First-principles data

compound; space group; functional; conduction-band effective mass [m0]
ZnAl6SiN8; #6; DFT-PBEsol; 0.33